First-principles data

- adsorbed BH$_2$Br on Mo(321): rev-vdW-DF2 (remark: some starts fell apart, so it may be short-lived) vibrational zero-point energy change accompanying adsorption 0.01 eV, net Bader charge of the adsorbate -0.86 e, work function shift on adsorption at 1 adsorbate per 1.11 nm² -0.05 eV, maximum harmonic vibrational wavenumber of the adsorbate 2035 cm^-1
- F on O's site in amorphous In-Ga oxide (In:Ga = 1:2), charge +1, as a fluoride ion, with F bonded to Ga at 1.90 Å, In at 2.23 Å: r²SCAN (remark: a learned potential made the glass) highest harmonic vibrational frequency of the defect atoms (host fixed) 440 cm^-1, Bader partial charge on that fluorine -0.80 e